formula & system & theory & result \\
\hline
polar o-Hf₀.₅Zr₀.₅O₂ with 3.12% of the cations replaced by Zn and 1.56% of the O sites left vacant as compensation & clamped to the polar phase's (111) plane at 0% biaxial strain, in its own lowest orientation, one quasi-random Zr16Hf15ZnO63 cell & r2SCAN+rVV10 & effective coordination number of Zn 5.0; mean bond length of Zn 2.084 Å; effective coordination number of Hf 6.7; mean bond length of Hf 2.128 Å; effective coordination number of Zr 6.7; mean bond length of Zr 2.144 Å \\
zinc blende ZnO with S on 4.17% of the anion sites & stress-free, Zn48O46S2 cell & r2SCAN+rVV10 & effective coordination number of Zn 3.9; mean bond length of Zn 1.974 Å; effective coordination number of O 4.0; mean bond length of O 1.970 Å; effective coordination number of S 4.0; mean bond length of S 2.248 Å \\